Simulation summary

crystal	symmetry	functional	mean Bader basin volume (La) [Å³]	mean Bader basin volume (Sb) [Å³]	mean Bader basin volume (F) [Å³]
LaSbF8	P21/m	r2SCAN	17.8	8.2	15.4